Calculated properties

gaseous NbF5(NCMe)⁺, doublet, rearranged, cation of: (acetonitrile)pentafluoroniobium
functional: ωB97X-D3(BJ)
Hirshfeld charge on the Nb atom: 1.29 e
least positive Hirshfeld charge on one F atom: -0.13 e
most positive Hirshfeld charge on one F atom: -0.03 e
Hirshfeld spin population on the Nb atom: 0.01
lowest Hirshfeld spin population on one F atom: 0.00
highest Hirshfeld spin population on one F atom: 0.09